Computed values

r2SCAN+rVV10 run on a-Si3N4 with 4.3 NH2/nm² and 4.3 NH/nm², etch step (*N)2(*NH)Si(OH) + H2O(g) → (*N)2Si(OH)2···*NH2 (H2O adding across the Si-N back bond (to *NH), with a neighbouring group of the surface as the proton's relay), at the Si that starts bonded to O at 1.64, N at 1.71, N at 1.79 and N at 1.86 Å, 1.16 nm² cell (remark: one patch of a glass that a learned potential made; one site of one small amorphous model; other bonds change too; the surface is metastable, as it has a lower form) finished: ΔZPE‡ (relative to the adsorbed state) = -0.04 eV, vibrational zero-point correction to the saddle-point energy relative to the infinitely separated reactants = 0.06 eV
r2SCAN+rVV10 run on H/Ge(111) at a coverage of one H on every top-layer Ge atom, etch step (*Ge)GeF3 + HF(g) + NH3(g) → *GeH + GeF4(g) + NH3(g) (HF breaking the last Ge-Ge back bond, with NH3 as the proton's relay; once the site has reacted with 2 HF), 1.25 nm² cell (remark: the saddle covers only a later part of the step) finished: ΔZPE‡ (relative to the adsorbed state) = -0.11 eV, vibrational zero-point correction to the saddle-point energy relative to the infinitely separated reactants = 0.04 eV
r2SCAN+rVV10 run on amorphous SiO2 with 4.1 F per nm², etch step (*O)2SiF2 + HF(g) → (*O)SiF3 + *OH (HF breaking the Si-O back bond; once the site has reacted with 1 HF), at the Si that starts bonded to F at 1.56, F at 1.57, O at 1.60 and O at 1.60 Å, whose 1.60 Å bond breaks, 1.45 nm² cell (remark: one patch of a glass that a learned potential made; one site of one small amorphous model; the surface is metastable, as it has a lower form) finished: ΔZPE‡ (relative to the adsorbed state) = -0.07 eV, vibrational zero-point correction to the saddle-point energy relative to the infinitely separated reactants = 0.01 eV, ΔE_ZPE of adsorption into the pre-reaction state = 0.08 eV, zero-point vibrational energy (ZPVE) contribution to the reaction energy from isolated reactants to product = 0.10 eV